{"formula": "ordered Mg0.25Zn0.75Se", "sg": "P-43m, cubic", "case": "silicon at an interstitial site (Si_i), alloy with ordered site occupancies", "xc": "HSE06", "remark": "the guest may have taken a host atom's site", "distance from the Si atom to its nearest neighbour, Se (charge +4) [Å]": 2.29}